First-principles data

Formula, Space group, System, Method, Strain energy at 1% tensile strain [meV atom⁻¹], Strain energy at 2.5% tensile strain [meV atom⁻¹], Strain energy at 5% tensile strain [meV atom⁻¹], Strain energy at 7.5% tensile strain [meV atom⁻¹], Strain energy at 10% tensile strain [meV atom⁻¹], Strain energy at 12.5% tensile strain [meV atom⁻¹]
cubic GaSb, F-43m, "in tension along [111], other stresses relaxed", r2SCAN meta-GGA, 0.9, 5.6, 21.6, 47.0, 79.9, 118.5